Calculated properties

When the (100) surface of Mn3InC (Pm-3m) is calculated with RPBE (remark: on the Mn2C side of (100), nearest to Mn), the RPBE energy of H2 fragments coadsorbed on neighboring sites is 0.12 eV.